DFT results

Task: estimate the r2SCAN+rVV10 result for a neutral K-site vacancy in KMnCl3 (P21/m) (30-atom supercell, referenced to the pure elements) (remark: not the ground state; doubtful: it includes the strain energy of another functional's geometry).
Answer: E_f 4.7 eV

Q: What does PBEsol give for a neutral Ga-on-Y antisite in YPt6Ga (P4/mmm) (32-atom supercell, referenced to the pure elements)?
A: The E_f is 2.4 eV.

Q: What does HSE06 give for a neutral Se-site vacancy in Ba3Cu2Fe2O5Se2 (I4/mmm) (28-atom supercell, referenced to the pure elements) (remark: not the ground state; doubtful: it includes the strain energy of another functional's geometry)?
A: The E_f is 3.0 eV.

Q: What does PBEsol give for a neutral Zn-site vacancy (7-fold site) in Ca2Au3Zn6 (P31m) (33-atom supercell, referenced to the pure elements)?
A: The E_f is 1.2 eV.

Q: What does LDA give for a neutral Hg-site vacancy in ordered HgS0.5Se0.5 (I-42d) (32-atom supercell, referenced to the pure elements) (remark: doubtful: it includes the strain energy of another functional's geometry)?
A: The E_f is 2.5 eV.

Task: estimate the HSE06 result for a neutral H interstitial defect in Pd3As (P1) (Pd-rich limit, 32-atom supercell) (remark: doubtful: it includes the strain energy of another functional's geometry).
Answer: E_f 0.1 eV

Task: estimate the r2SCAN+rVV10 result for a neutral native K interstitial in KCuTe (P-6m2) (24-atom supercell, referenced to the pure elements).
Answer: E_f 1.6 eV

Task: estimate the r2SCAN+SOC result for a neutral Hf-site vacancy in HfNbNiSi2 (C2/m) (30-atom supercell, referenced to the pure elements) (remark: doubtful: it includes the strain energy of another functional's geometry).
Answer: E_f 3.6 eV

Task: estimate the PBEsol result for a neutral W vacancy in WPt3 (Pmmn) (32-atom cell, W-rich).
Answer: E_f 2.0 eV

Q: What does PBEsol give for a neutral Ge-site vacancy (next to 3 Co, 2 Ge and 6 Pd) in PdCoGe (P-62m) (27-atom supercell, referenced to the pure elements) (remark: not the ground state)?
A: The E_f is 1.7 eV.

Q: What does PBEsol give for a neutral O vacancy (next to 1 Ta and 1 Ti) in K3TiTa2O9 (P-3m1) (30-atom cell, from the pure elements)?
A: The E_f is 0.2 eV.

Task: estimate the PBEsol result for a neutral Pd-on-In antisite in PdAu2In (I-4m2) (32-atom supercell, referenced to the pure elements).
Answer: E_f 0.4 eV